Calculated properties

Formula & System & Theory & Remark & Result \\
\hline
W on Ti's site in amorphous Ti42C17N41 & mean over sites & PBEsol on r2SCAN geometries & not checked against measurements; a learned potential made the glass; sites were chosen for an easy hop of the host's atom & binding energy to a neighbouring Ti vacancy (positive if they attract) 0.11 eV; barrier to hop into a neighbouring Ti vacancy 2.09 eV; activation energy of the vacancy hop relative to Ti's own (barrier difference less binding) 0.61 eV \\
substitutional Al on the Ti site in amorphous Ti$_{42}$C$_{17}$N$_{41}$ & sample mean, one value per site & PBEsol on r2SCAN geometries & not checked against measurements; a learned potential made the glass; sites were chosen for an easy hop of the host's atom & binding energy to a neighbouring Ti vacancy (positive if they attract) 0.06 eV; barrier to hop into a neighbouring Ti vacancy 0.92 eV; activation energy of the vacancy hop relative to Ti's own (barrier difference less binding) -0.69 eV \\
Na on Ti's site in amorphous Ti42C17N41 & mean over sites & DFT (r2SCAN) & not checked against measurements; a learned potential made the glass; only 2 sites gave a value; sites were chosen for an easy hop of the host's atom & binding energy to a neighbouring Ti vacancy (positive if they attract) 0.51 eV \\
substitutional Au on the Ti site in amorphous TiN & sample mean, one value per site & PBEsol on r2SCAN geometries & not checked against measurements; a learned potential made the glass; some hops differ from the host atom's; some hops don't start from their lowest state; sites were chosen for an easy hop of the host's atom & binding energy to a neighbouring Ti vacancy (positive if they attract) -0.17 eV \\
substitutional Ta on the Ti site in amorphous TiN & sample mean, one value per site & RPBE on r2SCAN geometries & not checked against measurements; a learned potential made the glass; sites were chosen for an easy hop of the host's atom & binding energy to a neighbouring Ti vacancy (positive if they attract) 0.05 eV; barrier to hop into a neighbouring Ti vacancy 1.87 eV; activation energy of the vacancy hop relative to Ti's own (barrier difference less binding) 0.53 eV \\
substitutional Rh on the Ti site in amorphous Ti$_{47}$N$_{33}$O$_{20}$ & sample mean, one value per site & PBEsol on r2SCAN geometries & not checked against measurements; a learned potential made the glass; some hops don't start from their lowest state; sites were chosen for an easy hop of the host's atom & binding energy to a neighbouring Ti vacancy (positive if they attract) -0.33 eV; barrier to hop into a neighbouring Ti vacancy 0.75 eV; activation energy of the vacancy hop relative to Ti's own (barrier difference less binding) 0.03 eV \\